DFT results

InGa3P3As (space group Amm2) by B1WC → computed energy band gap 1.79 eV
cubic Hf2 Ir1 Rh1 (space group Fm-3m), at the lattice parameters of Y2IrRh by rMS-RPBEl → DOS near EF (about ±0.2 eV) 0.921 states/eV per atom, average Fermi velocity 4.429 10⁵ m/s
tetragonal Al1 Ca1 Pt2 Ti1 (space group I-4m2) by hybrid DFT (HSE06) → DOS near EF (about ±0.2 eV) 0.625 states/eV per atom
tetragonal Br5 Hf1 I1 Rb2 (space group I4mm), +0.75% [110]/[001] shear strain by vdW-DF3-opt1 → strain energy Es 0.061 meV/atom, τ 0.084 GPa
trigonal C4 Nb2 Si1 Ti1 (space group P3m1) by DFT (r2SCAN) → formation energy from the elements -0.14 eV atom⁻¹
orthorhombic ordered In0.6Al0.4P0.6As0.4 (space group Imm2), biaxial ε∥ = -1%, (001) plane by PET-MAD-S 1.6 (machine-learned potential) → lowest zone-centre optic mode frequency (negative when imaginary) 47.89 1/cm
orthorhombic In3 S2 Sb1 (space group Immm), at 0.5 gigapascals by DFT-PBEsol → volume per atom 23.6 Å³/atom
tetragonal Al2 Ga1 N3 (space group I4/mmm), biaxial ε∥ = +1.6%, (001) plane by DFT-PBEsol → volume per atom 8.8 Å³/atom